At the hybrid DFT (HSE06) level, an N atom (bonded to 4 Al at 1.90 to 1.92 Å; 3.3 Å into the Al0.25Ga0.75N from the interface at the N face (000-1) of Al0.25Ga0.75N) in a stack of SiO2 on the polar faces of Al0.25Ga0.75N (remark: one small model of the interface) shows an IAO atomic charge of nitrogen in the electronic ground state of -1.07 e. According to hybrid DFT (HSE06), an N atom (bonded to 1 H at 1.04 Å, 2 Si at 1.78 to 1.89 Å and 1 Ga at 2.17 Å; 1.5 Å into the amorphous Si3N4 from the interface at the metal face (0001) of Al0.25Ga0.75N) in a stack of Al0.25Ga0.75N capped with Si3N4 on its polar surfaces (remark: one small model of the interface) has an IAO atomic charge of nitrogen in the electronic ground state of -0.91 e. According to hybrid DFT (HSE06), an added N atom (bonded to 1 O at 1.54 Å and 3 Al at 1.87 to 2.01 Å; 5.2 Å into the amorphous Al2O3 from the interface) at an O vacancy with added N (charge +1; 5.2 Å into the amorphous Al2O3 from the interface) in a stack of amorphous Al2O3/amorphous In3GaZn2O8 heterostructure (remark: one small model of the interface; includes a wider rearrangement of the stack) has an IAO atomic charge of nitrogen in the electronic ground state of -0.64 e. According to hybrid DFT (HSE06), an N atom (bonded to 4 Ga at 1.93 to 1.95 Å; 6.2 Å into the GaN from the interface at the N face (000-1) of GaN) in a stack of HfO2/GaN(0001) stack (remark: one small model of the interface) has an IAO atomic charge of nitrogen in the electronic ground state of -0.86 e. At the hybrid DFT (HSE06) level, an N atom (bonded to 4 Si at 1.82 to 1.94 Å; 4.4 Å into the amorphous Si3N4 from the interface) in a stack of amorphous Al2O3/amorphous Si3N4 heterostructure (remark: one small model of the interface) shows an IAO atomic charge of nitrogen in the electronic ground state of -1.03 e. According to hybrid DFT (HSE06), an N atom (bonded to 3 Si at 1.75 to 1.78 Å; 3.4 Å from the defect's centre; 2.1 Å into the amorphous SiO2 from the interface) at a Si dangling bond (backed by three Si, a centre of the Pb family) (charge 0; spin moment 1 μB; 1.0 Å into the Si from the interface) in a stack of nitrided SiO2 layer on (001)-oriented Si (remark: one small model of the interface) has an IAO atomic charge of nitrogen in the electronic ground state of -1.10 e. At the hybrid DFT (HSE06) level, an N atom (bonded to 1 H at 1.00 Å, 1 Al at 1.91 Å and 2 Ga at 1.97 Å; bonded to the added H; 6.4 Å into the Al0.25Ga0.75N from the interface at the Ga face (0001) of GaN) at interstitial H (charge +1; 5.4 Å into the Al0.25Ga0.75N from the interface at the Ga face (0001) of GaN) in a stack of epitaxial Al0.25Ga0.75N constrained to the in-plane lattice of its GaN(0001) substrate (remark: one small model of the interface; the alloy is an ordered stand-in) shows an IAO atomic charge of nitrogen in the electronic ground state of -0.84 e. According to hybrid DFT (HSE06), an N atom (bonded to 2 Si at 1.63 to 1.64 Å with an angle of 144°; 2.7 Å into the amorphous Si3N4 from the interface) in a stack of Si3N4 on Si(111) (remark: one small model of the interface) has an IAO atomic charge of nitrogen in the electronic ground state of -1.18 e. At the hybrid DFT (HSE06) level, an added N atom (bonded to 1 Si at 1.69 Å, 1 Ga at 1.90 Å and 1 In at 2.09 Å; 0.9 Å into the amorphous InGaZnO4 from the interface) at an O vacancy with added N (charge -1; 0.9 Å into the amorphous InGaZnO4 from the interface) in a stack of amorphous SiO2 on amorphous InGaZnO4 (remark: one small model of the interface) shows an IAO atomic charge of nitrogen in the electronic ground state of -1.08 e. At the hybrid DFT (HSE06) level, an N atom (bonded to 3 Si at 1.68 to 1.73 Å; 6.8 Å into the amorphous Si3N4 from the interface) in a stack of model 2 of the SiO2/Si3N4 interface (remark: one small model of the interface) shows an IAO atomic charge of nitrogen in the electronic ground state of -1.14 e. According to hybrid DFT (HSE06), an N atom (bonded to 2 Si at 1.72 to 1.73 Å and 1 Ga at 1.95 Å; 1.3 Å into the amorphous Si3N4 from the interface at the Ga face (0001) of GaN) in a stack of GaN capped with Si3N4 on its polar surfaces (remark: one small model of the interface) has an IAO atomic charge of nitrogen in the electronic ground state of -1.04 e. According to hybrid DFT (HSE06), an N atom (bonded to 2 Si at 1.68 to 1.70 Å and 1 Hf at 2.13 Å; 0.5 Å into the amorphous SiO2 from the SiO2/HfO2 interface nearest the channel's lower face) in a stack of HfO2/nitrided SiO2/Si(001) (remark: one small model of the interface) has an IAO atomic charge of nitrogen in the electronic ground state of -1.10 e. According to hybrid DFT (HSE06), an N atom (bonded to 2 Al at 1.88 to 1.90 Å and 2 Ga at 1.95 to 1.98 Å; 1.0 Å into the Al0.25Ga0.75N from the interface at the N face (000-1) of Al0.25Ga0.75N) in a stack of Al2O3/Al0.25Ga0.75N(0001) stack (remark: one small model of the interface; the glass has partly ordered) has an IAO atomic charge of nitrogen in the electronic ground state of -0.97 e. At the hybrid DFT (HSE06) level, an N atom (bonded to 3 Si at 1.73 to 1.78 Å; 0.4 Å into the Si from the interface) in a stack of Si2N2O/Si(001) stack (remark: one small model of the interface) shows an IAO atomic charge of nitrogen in the electronic ground state of -1.08 e. At the hybrid DFT (HSE06) level, an N atom (bonded to 3 Si at 1.77 to 1.82 Å; 1.0 Å into the 4H-SiC from the interface at the C face (000-1) of 4H-SiC) in a stack of nitrided SiO2 on the (0001) and (000-1) faces of 4H-SiC (remark: one small model of the interface) shows an IAO atomic charge of nitrogen in the electronic ground state of -1.03 e. At the hybrid DFT (HSE06) level, an N atom (bonded to 1 H at 1.05 Å and 3 Si at 1.84 to 1.89 Å; bonded to the added H; 0.1 Å into the amorphous Si4O5N2 from the interface) at interstitial H (charge +1; at the interface) in a stack of Si4O5N2/Si(001) stack (remark: one small model of the interface) shows an IAO atomic charge of nitrogen in the electronic ground state of -0.89 e. At the hybrid DFT (HSE06) level, an N atom (bonded to 4 Ga at 1.89 to 2.17 Å; 1.9 Å from the defect's centre; 1.2 Å into the GaN from the interface at the Ga face (0001) of GaN) at a Ga dangling bond (backed by three N) (charge +1; 1.1 Å into the GaN from the interface at the Ga face (0001) of GaN) in a stack of SiO2 on the polar faces of GaN (remark: one small model of the interface) shows an IAO atomic charge of nitrogen in the electronic ground state of -0.82 e. At the hybrid DFT (HSE06) level, an N atom (bonded to 3 Ga at 1.94 to 1.98 Å and 1 Al at 1.99 Å; 2.4 Å from the defect's centre; 0.7 Å into the GaN from the interface at the N face (000-1) of GaN) at interstitial H (charge -1; 2.2 Å into the GaN from the interface at the N face (000-1) of GaN) in a stack of Al2O3/GaN(0001) stack (remark: one small model of the interface; the glass has partly ordered) shows an IAO atomic charge of nitrogen in the electronic ground state of -0.89 e. At the hybrid DFT (HSE06) level, an N atom (bonded to 2 Al at 1.91 Å and 2 Ga at 1.96 to 1.97 Å; 6.1 Å into the Al0.5Ga0.5N from the interface at the Ga face (0001) of GaN) in a stack of epitaxial Al0.5Ga0.5N constrained to the in-plane lattice of its GaN(0001) substrate (remark: one small model of the interface; the alloy is an ordered stand-in) shows an IAO atomic charge of nitrogen in the electronic ground state of -0.96 e. According to hybrid DFT (HSE06), an added N atom (bonded to 1 O at 1.33 Å, 1 Ga at 1.93 Å and 1 In at 2.19 Å; 2.6 Å into the amorphous InGaZnO4 from the interface) at an O vacancy with added N (charge +2; spin moment 1 μB; 2.6 Å into the amorphous InGaZnO4 from the interface) in a stack of amorphous Al2O3/amorphous InGaZnO4 heterostructure (remark: one small model of the interface; includes a wider rearrangement of the stack; atoms move off their sites) has an IAO atomic charge of nitrogen in the electronic ground state of -0.26 e.